Simulation summary

potassium monogermanide (I4₁/acd) | derived from AMSET without the carriers' screening of phonons (r²SCAN's bands fitted to HSE06's, with spin-orbit coupling), and from the phonons' Boltzmann equation (r²SCAN) | dimensionless figure of merit at 600 K, optimized over hole concentration, with the phonon thermal conductivity scaled from 300 K 0.25